Simulation summary

Q: What does r2SCAN give for the orthorhombic RbTaV2O8(100) surface (space group Pnma, orthorhombic) (top layer O, then 2 O, from the bulk band edges)?
A: The conduction band minimum below the vacuum level is 4.8 eV.